DFT results

## monoclinic ordered Zn0.5Hg0.5S in Cm, no. 8
GLLB-SC results
hole mass (harmonic mean over directions): 0.319 m_e